Simulation summary

1. Mn₂SiSe₄ in I4̄2m, No. 121: MVS theoretical minimum direct energy gap 2.666 eV
2. Zn₅SeTe₄ in Cm, No. 8, uniaxial ε_[001] = +3%, ε⊥ = 0: HSE theoretical minimum direct energy gap 1.900 eV
3. LuScCu₂O₂Se₂ in P4mm, No. 99: optB88-vdW theoretical minimum direct energy gap 1.178 eV
4. Pb₇STe₆ in C2/m, No. 12: sX-LDA theoretical minimum direct energy gap 0.824 eV
5. Ga₄BAs₃Sb₂ in Cm, No. 8: HSE theoretical minimum direct energy gap 1.118 eV
6. Zn₄SiGe₃O₁₂ in Cm, No. 8, under biaxial strain of +3% in the (010) plane: r2SCANh theoretical minimum direct energy gap 4.433 eV
7. CClAs in I4mm, at 1.5 GPa: r2SCANh theoretical minimum direct energy gap 3.512 eV
8. LaLuTa₂N₄O₂ in Fmm2, No. 42: HSE theoretical minimum direct energy gap 2.273 eV, median of the optical transition energies 5.812 eV